Computed values

r2SCAN predicts that KNF6 in R-3m has a r2SCAN gap without the coupling of 2.39 eV.
r2SCAN gives C12H8N2O4S in C2/c a r2SCAN gap without the coupling of 1.89 eV.